First-principles data

ScRuGa2 in Fm-3m by r2SCAN -> mean density of states in a window of roughly ±0.2 eV centred on E_F 0.401 states/eV per atom, average Fermi velocity 5.737 10⁵ m/s
Mo4IrPt2Ag in Pmm2 by LDA -> mean density of states in a window of roughly ±0.2 eV centred on E_F 0.682 states/eV per atom
CuGaSn2O6 in R3 by PBE (remark: doubtful) -> mean density of states in a window of roughly ±0.2 eV centred on E_F 0.191 states/eV per atom
EuGa3Al in I4mm, +1.6% axial strain in the [001] direction by PBE (remark: doubtful) -> mean density of states in a window of roughly ±0.2 eV centred on E_F 0.379 states/eV per atom, spin polarization near the Fermi level 43.75 %